When Ba2LuWO6 (R-3m) is calculated with r²SCAN+U, the formation energy per atom is -3.17 eV atom⁻¹.
We ran r²SCAN+rVV10 on TlAgTe (R$\bar{3}$m) and found that its density is 8.27 g/cm³, its formation energy with respect to competing phases is 74 meV atom⁻¹ and its cohesive energy (E$_{coh}$) is 2.84 eV atom⁻¹.
When Rh$_2$TaIn (Fm$\bar{3}$m) is calculated with DFT-r2SCAN, the formation energy per atom is -0.47 eV atom⁻¹.
We ran DFT-r2SCAN on Pb$_2$TiTcO$_6$ (Pc) and found that its largest atomic magnetic moment is 1.48 μ_B, its saturation magnetisation μ_0M_s is 0.00 T and its FM stabilisation energy against the most favourable competing order is -274 meV per magnetic atom.
We ran DFT-PBE on Sr$_2$SbI (R$\bar{3}$m) and found that its atomic volume is 40.8 Å³/atom.
We ran DFT-PBE on titanium monosilicide (Pm$\bar{3}$m) and found that its density is 4.18 g/cm³, its formation energy with respect to competing phases is 502 meV atom⁻¹, its cohesive energy (E$_{coh}$) is 5.19 eV atom⁻¹ and its electronic DOS g(E$_F$) is 1.57 per eV per atom. Experiment gives TiSi (FeB type, Pnma) a density of 4.34 g/cm³.
We ran r²SCAN+U on LaAcFe2O6 (R-3) and found that its density is 7.66 g/cm³ and its formation energy with respect to competing phases is 6 meV atom⁻¹.
We ran r²SCAN+rVV10 on Na2Al3F11 (Cmcm) and found that its shear modulus is 30 GPa and its Young's modulus of elasticity is 78 GPa.
We ran DFT-r2SCAN on Ca$_3$Si$_2$B$_{14}$ (I4/mmm) (spin-paired calculation) and found that its shear modulus is 85 GPa and its Young's modulus of elasticity is 213 GPa.
We ran r²SCAN+D4 on lutetium oxide hydroxide (R3m) and found that its density is 7.24 g/cm³ and its formation energy with respect to competing phases is 83 meV atom⁻¹.
When inverse spinel diiron nickel tetraoxide (Imma) is calculated with r²SCAN+U, the density is 5.17 g/cm³ and the formation energy with respect to competing phases is 121 meV atom⁻¹. As measured, NiFe2O4 (inverse spinel, Fd-3m) has a density of 5.37 g/cm³ (298 K, X-ray density).
We ran r²SCAN+rVV10 on Cs$_3$Cu$_2$Br$_5$ (P2$_1$/m) and found that its formation energy per atom is -1.37 eV atom⁻¹.
We ran DFT-r2SCAN on YScNi$_2$P$_2$ (Pmn2$_1$) and found that its atomic volume is 15.0 Å³/atom.
We ran DFT-PBE on CrHfTaO$_6$ (P4$_2$nm) and found that its atomic volume is 11.7 Å³/atom.
We ran DFT-r2SCAN on NiMnSe2 (C2) and found that its calculated direct gap E$_g$^dir is 0.34 eV.
We ran r²SCAN+U linear response on MnBrCl (Pmn2$_1$) (transition: Néel) and found that its Weiss temperature from linear-response exchange parameters is -104 K and its spin-wave velocity v$_{sw}$ from linear-response theory is 5.5 km/s.